{"formula": "Sc2BeAs", "sg": "Pmmn", "xc": "GGA-PBEsol", "shear modulus G [GPa]": 37, "elastic modulus (E) [GPa]": 95}
{"formula": "Nb3PtC2", "sg": "P63/mmc, no. 194", "xc": "GGA-PBEsol", "shear modulus G [GPa]": 97, "elastic modulus (E) [GPa]": 259}
{"formula": "CaLaCoCuGe2N2", "sg": "Pmm2, no. 25", "xc": "r²SCAN", "shear modulus G [GPa]": 56, "elastic modulus (E) [GPa]": 144}
{"formula": "Tl4TiO4", "sg": "I-4, no. 82", "xc": "r2SCAN+rVV10", "shear modulus G [GPa]": 11, "elastic modulus (E) [GPa]": 30}
{"formula": "Cr2SnF7", "sg": "P2", "xc": "r²SCAN", "shear modulus G [GPa]": 23, "elastic modulus (E) [GPa]": 55}
{"formula": "In3O4", "sg": "Fd-3m", "xc": "GGA-PBEsol", "shear modulus G [GPa]": 36, "elastic modulus (E) [GPa]": 98}
{"formula": "LuTiN2", "sg": "R-3m, no. 166", "xc": "r²SCAN", "shear modulus G [GPa]": 175, "elastic modulus (E) [GPa]": 421}
{"formula": "Sn3(SO4)2(SeO4)4", "sg": "P-1, no. 2", "xc": "r2SCAN+rVV10", "shear modulus G [GPa]": 28, "elastic modulus (E) [GPa]": 67}
{"formula": "La2YMgO5Cl", "sg": "P21/c, no. 14", "xc": "r2SCAN+rVV10", "shear modulus G [GPa]": 52, "elastic modulus (E) [GPa]": 133}
{"formula": "HfZr3Pd2", "sg": "P4mm", "xc": "r²SCAN", "shear modulus G [GPa]": 53, "elastic modulus (E) [GPa]": 139}
{"formula": "OsIr", "sg": "P-3m1, no. 164", "xc": "r²SCAN", "shear modulus G [GPa]": 206, "elastic modulus (E) [GPa]": 526}
{"formula": "CsYTi2O6", "sg": "P4/mmm, no. 123", "xc": "r2SCAN+rVV10", "shear modulus G [GPa]": 50, "elastic modulus (E) [GPa]": 125}